DFT results

According to HSE, Fe2KS3 (Cmcm, orthorhombic) has a computed smallest valence-to-conduction band separation at the same k-point of 2.49 eV.